DFT results

r2SCAN+rVV10 gives one Na atom on an unsupported 1H-MoS₂ monolayer in which a single Mo is replaced with Nb (at the transition state for passing through) a shortest Na-S distance of 2.46 Å and a deformation energy of the sheet of 3.20 eV.